Calculated properties

Calculations on GeSb2Se4 (space group R3m) with GW (G0W0 from HSE06) yield a computed band-gap energy of 0.49 eV.

Calculations on Cs2LiGeCl5 (space group Cmc21) with HSE06 hybrid DFT yield a computed band-gap energy of 3.80 eV.

Calculations on CaAl2TeO6 (space group C2/c) with HSE06 hybrid DFT yield a computed band-gap energy of 4.51 eV.

With HSE06 hybrid DFT, we obtain for Ba2PuTcO6 (space group Fm-3m, No. 225) a computed band-gap energy of 2.71 eV.

Calculations on TaO2I (space group Cmcm) with HSE06 hybrid DFT yield a computed band-gap energy of 1.53 eV.

Calculations on Tl3MnV2F9 (space group P-3m1, No. 164) with r2SCAN+U yield a computed band-gap energy of 1.45 eV.

With HSE06 hybrid DFT, we obtain for LuHCl2 (space group P63/mmc, No. 194) a computed band-gap energy of 5.39 eV.

Calculations on InHf2Te4 (space group P2/m) with r2SCAN+rVV10 yield a computed band-gap energy of 0.00 eV.

Calculations on YAlO3 (yttrium orthoaluminate) (space group Cmcm, No. 63) with r2SCAN meta-GGA yield a computed band-gap energy of 4.73 eV.

Calculations on Sc3IrO (space group Cmcm, No. 63) with r2SCAN meta-GGA yield a computed band-gap energy of 0.00 eV.

With r2SCAN meta-GGA, we obtain for Ag7Te2S2 (space group C2/m, No. 12) a computed band-gap energy of 0.00 eV.

With r2SCAN+rVV10, we obtain for C12H14F3NO4SSn (space group P-1, No. 2) a computed band-gap energy of 2.38 eV.

Calculations on MnPtF6 (space group R-3, No. 148) with HSE06 hybrid DFT yield a computed band-gap energy of 3.48 eV.

Calculations on Mn4Si7 (space group P-4c2) with HSE06 hybrid DFT yield a computed band-gap energy of 0.94 eV. Experimentally, it has a band gap of 0.6 eV (from intrinsic conduction above 500 C, compositions MnSi1.73 to MnSi1.75).

With HSE06 hybrid DFT, we obtain for Li2PtF6 (lithium hexafluoroplatinate(IV)) (space group P42/mnm, No. 136) a computed band-gap energy of 4.80 eV.

Calculations on Ba13Au2 (space group P-1, No. 2) with r2SCAN meta-GGA yield a computed band-gap energy of 0.00 eV.

Calculations on EuPt2(SO4)4 (space group C2/m, No. 12) with HSE06 hybrid DFT yield a computed band-gap energy of 0.17 eV.

Calculations on Cu6MnTaS8 (space group P-4m2, No. 115) with HSE06 hybrid DFT yield a computed band-gap energy of 1.16 eV.

Calculations on GaPoBr (space group Pnnm) with HSE06 hybrid DFT yield a computed band-gap energy of 2.05 eV.

Calculations on Ca3Pt6Al2 (space group Im-3m, No. 229) with r2SCAN meta-GGA yield a computed band-gap energy of 0.00 eV.

Calculations on BaNi2SbAs (space group P4/nmm, No. 129) with HSE06 hybrid DFT yield a computed band-gap energy of 0.00 eV.

With HSE06 hybrid DFT, we obtain for CsAl(NH2)4 (space group P4/n, No. 85) a computed band-gap energy of 4.94 eV.

With HSE06 hybrid DFT, we obtain for Na3Rh2VS6 (space group C2/m, No. 12) a computed band-gap energy of 2.07 eV.

Calculations on modified spinel magnesium orthosilicate with GW (G0W0 from r2SCAN) yield a computed band-gap energy of 8.36 eV. Experiment gives Mg2SiO4 (forsterite, olivine, Pnma) a band gap of 8.8 eV (approximate).